formula & space group & case & method & computed energy band gap [eV] \\
\hline
Ag$_3$Cu$_2$ & No. 12 & - & HSE & 0.00 \\
ordered CsYS$_{1.5}$Te$_{0.5}$ & No. 156 & -3% biaxial strain in the (0001) plane & DD-RSH-CAM & 1.74 \\